{"compound": "HfTe2", "space_group": "No. 164", "system": "neutral hafnium vacancy (V_Hf), Hf-rich limit, 27-atom supercell", "method": "r2SCAN", "remark": "doubtful: it includes the strain energy of another functional's geometry", "formation enthalpy [eV]": 4.32}